DFT results

crystal & space group & system & theory & remark & result \\
\hline
Hf$_2$ZrWO$_8$ & P$\bar{4}$m2 & - & PET-OMat-S (machine-learned potential) & - & G$_H$ 96.40 GPa; Young's modulus (Voigt–Reuss–Hill average) 246.7 GPa; C$_{11}$ 382.4 GPa; C$_{12}$ 212.3 GPa; C$_{13}$ 60.27 GPa; C$_{33}$ 302.2 GPa \\
Al$_4$Se$_3$S & P3m1 & substitutional Ge on the Al site (site 3 of 4), 1 in 16 & optB88-vdW & doubtful & total spin moment m$_s$ of the cell 0.002 μB; max. atomic spin moment m$_s$ 0.000 μB \\
Cu3Au-type VPt$_3$(111) surface & - & 6.8 Å film & SevenNet-l3i5 (machine-learned potential) & - & γ$_{surf}$ 1.52 J/m2 \\
LuRu2Si2 & I4/mmm & neutral Lu-on-Ru antisite, 25-atom cell & PBE & - & density of electronic states g(E) within roughly 0.4 eV on either side of the Fermi level 0.524 states/eV per atom \\
Ta$_3$WC$_4$ & Pm$\bar{3}$m & - & LDA & - & calculated energy gap 0.00 eV \\
In & - & (100) film, about 8 Å thick, with Ag for the outermost In & LDA & doubtful & density of electronic states g(E) within roughly 0.2 eV on either side of the Fermi level 0.498 states/eV per atom \\
TiVO$_4$ & I$\bar{4}$m2 & - & PW91 & - & magnetization M 0.16 μ_B/atom \\
Sn$_2$SiGeO$_8$ & Pmmm & - & r2SCAN & doubtful: the cell and its end members may not have kept one structure & E$_{mix}$ (ref. SnGeO$_4$ and SnSiO$_4$, both Pmmm) -2.568 meV atom⁻¹ \\